Simulation summary

CuAu-I-type Ga2SbAs was studied in CHGNet 0.3.0 (machine-learned potential), where its V/N equals 26.7 A^3/atom.